Q: What does HSE06 on r²SCAN geometries give for an O atom (bonded to 2 In and 1 Zn; 3.49 Å from the defect) at an O vacancy (charge +2; the missing O was bonded to 1 In, 1 Ga and 2 Zn; nearest metals In at 2.4 Å, Zn at 2.4 Å, Ga at 2.6 Å, Zn at 3.0 Å and Zn at 3.2 Å) in amorphous InGaZnO4 quenched at 270 K/ps (remark: such values missed their lab check; a learned potential made the glass)?
A: The ¹⁷O quadrupolar coupling constant C_Q is 6.15 MHz.